DFT results

* TiW2NbSi4 (Pmm2): rev-vdW-DF2 DOS within ~0.2 eV of E_F 0.502 states/eV per atom
* Ta3NbRu4 (I4/mmm): rSCAN DOS within ~0.2 eV of E_F 0.814 states/eV per atom